Calculated properties

## BaTcO<sub>3</sub>Cl<sub>3</sub> [P31c]
r2SCAN+rVV10 results
net spin moment: 0.00 μB per atom

## Er-Ru-Sn compound ErRuSn [Pnma]
DFT (PBE) results
shear modulus of elasticity: 34 GPa
E: 92 GPa